Simulation summary

B1 H4 K1 (#166) / r2SCAN / effective mass of holes in the a–b plane: 4.4 m₀ / hole effective mass along the c axis: 6.6 m₀
Ag1 Fe2 Mo3 O12 (#2) / r²SCAN+U / hole mass along the b-axis: 14 m₀
K1 Mn1 S2 (#15) / r2SCAN / mh* (9° from c): 0.90 m₀ / valence-band hole effective mass at an angle of 9° to the reciprocal axis a*: 9.2 m₀ / hole mass along the b-axis: 46 m₀
RbCl3 (Pnma) / r²SCAN+rVV10 / hole effective mass along a: 2.2 m₀ / hole effective mass along the c axis: 6.7 m₀ / hole mass along the b-axis: 14 m₀
ordered Ge0.5Si0.5S2 (#82) / r2SCAN / effective mass of holes in the a–b plane: 1.5 m₀ / hole effective mass along the c axis: 1.6 m₀
Cr1 F4 Sn1 (#109) / r²SCAN+U / hole effective mass along the c axis: 4.6 m₀
Rb3Nd2TbS6 (C2/m) / r²SCAN+rVV10 / hole mass along the b-axis: 0.66 m₀ / hole effective mass along a: 0.66 m₀ / hole effective mass perpendicular to the ab plane: 3.9 m₀
Cd1 Li2 O4 Si1 (#62) / r2SCAN / hole effective mass along the c axis: 2.2 m₀ / hole mass along the b-axis: 5.8 m₀ / hole effective mass along a: 9.9 m₀